V₉Te₈ (space group Pm) / r²SCAN / mean atomic volume 23.2 Å³ per atom
TaV₃Ru₆ (space group P2₁/m) / r²SCAN / K0 272 GPa
Cu₇BeGe (space group Cm) / r²SCAN / net spin moment 0.00 μB/atom
HfTi₂O₆ (space group C2/m), (101̄) facet / r²SCAN+rVV10 / surface energy γ 1.09 J m-2